Calculated properties

Calculations on a zeta phase FeZn<sub>13</sub>(0 0 1) slab (terminated by a half layer of Zn over 2 Zn) with r²SCAN yield a vacuum work function of 4.36 eV.